Compound  System  Method  Remark  Vacuum level of the positively polarized surface relative to the negatively polarized surface [eV]
unsupported 12-cation-layer (101) slab cleaved from ferroelectric o-ZrO2 (Pca21)  bare slab, polar direction along c, face labels follow the polarization of the bulk-truncated structure  r²SCAN on r²SCAN+rVV10 geometries  not checked against measurements; the film left that phase as it relaxed, and what it became depends on the search  -0.01
unsupported 6-cation-layer (001) slab cleaved from ferroelectric o-Hf0.5Zr0.5O2 (Pca21)  polar axis c, Hf and Zr in alternate planes, with 2 × (O added as a peroxide) on each face per 26 Å² cell, faces named by its polarization as cut  LDA on r²SCAN+rVV10 geometries  not checked against measurements; the film left that phase as it relaxed, and what it became depends on the search  0.02